Computed values

Compound & Symmetry & Case & Functional & Remark & Formation energy [eV] \\
\hline
Ga$_2$NiRh$_4$Y & P4/mmm, no. 123 & neutral yttrium-on-gallium antisite defect (8-fold site), 32-atom cell, μ$_i$ = μ$_i$(pure element) & r2SCAN & - & 1.09 \\
GaRh$_4$TiZn$_2$ & P4/mmm, no. 123 & neutral zinc-on-gallium antisite defect, 32-atom cell, μ$_i$ = μ$_i$(pure element) & r2SCAN & - & 0.73 \\
Pb$_4$SeSnTe$_4$ & I4mm, no. 107 & neutral tellurium vacancy defect (site 1 of 4), 30-atom cell, μ$_i$ = μ$_i$(pure element) & r2SCAN & - & 2.36 \\
As$_2$Ni$_4$SbSr & P4/mmm, no. 123 & neutral nickel-on-arsenic antisite defect, 32-atom cell, μ$_i$ = μ$_i$(pure element) & PBEsol & - & 1.74 \\
ZrTiSe4 & C2/m & neutral Se vacancy (next to 2 Ti and 1 Zr), 36-atom cell, from the pure elements & rVV10 & - & 1.83 \\
Cl$_6$CsMnV & P312, no. 149 & neutral oxygen at an interstitial site, 27-atom cell, μ$_i$ = μ$_i$(pure element) & r²SCAN+rVV10 & doubtful: the cell isn't fully relaxed & 2.05 \\
ordered In$_{0.8}$Al$_{0.2}$P$_{0.4}$Sb$_{0.6}$ & P1, no. 1 & neutral phosphorus vacancy defect (next to 4 In), 30-atom cell, μ$_i$ = μ$_i$(pure element) & HSE06 & doubtful: it includes the strain energy of another functional's geometry & 2.57 \\
CrO$_{12}$TeW$_2$ & P1, no. 1 & neutral tungsten vacancy defect (5-fold site), 32-atom cell, μ$_i$ = μ$_i$(pure element) & r2SCAN & - & 17.65 \\
HfPtS$_6$Ti & P3m1, no. 156 & neutral native platinum interstitial, 36-atom cell, μ$_i$ = μ$_i$(pure element) & LDA & doubtful: it includes the strain energy of another functional's geometry & 0.00 \\
P$_3$Ti$_4$ & I$\bar{4}$3d, no. 220 & neutral phosphorus-on-titanium antisite defect, supercell of 28 atoms, under phosphorus-rich conditions & rVV10 & - & 0.93 \\
Mo$_8$Pt$_3$W & P2/m, no. 10 & neutral platinum vacancy defect (next to 10 Mo and 2 W), 24-atom cell, μ$_i$ = μ$_i$(pure element) & SG4 & doubtful: it includes the strain energy of another functional's geometry & 4.57 \\
Ga7AlP8 & Cm & neutral Li interstitial, 32-atom cell, from the pure elements & BLYP & doubtful: it includes the strain energy of another functional's geometry & 0.83 \\
Al$_2$Ga$_3$N$_6$Sc & R3, no. 146 & neutral native gallium interstitial, 48-atom cell, μ$_i$ = μ$_i$(pure element) & PBEsol & - & 6.99 \\
C$_3$N & Cmmm, no. 65 & neutral carbon-on-nitrogen antisite defect, supercell of 32 atoms, under carbon-rich conditions & rVV10 & doubtful & 2.72 \\
Pt$_5$RhY$_2$ & Pbam, no. 55 & neutral platinum vacancy defect (site 1 of 3), 32-atom cell, μ$_i$ = μ$_i$(pure element) & r2SCAN & - & 1.69 \\
Al$_3$Ga$_3$N$_5$P & Pm, no. 6 & neutral nitrogen vacancy defect (site 1 of 5), 24-atom cell, μ$_i$ = μ$_i$(pure element) & HSE06 & doubtful: it includes the strain energy of another functional's geometry & 4.52 \\